First-principles data

gas-phase dissociation RuCpEt(CO) → RuCpEt + CO | B2GP-PLYP-D3(BJ)//ωB97X-D3(BJ) (remark: not checked against measurements) | bond cleavage energy at 0 K: 2.47 eV